DFT results

With rev-vdW-DF2, we obtain for TiF4 on the bare NiAl(110) surface (coverage 1.08 per nm², intact) a shortest bond from adsorbate Ti to surface Ni of 2.26 Å.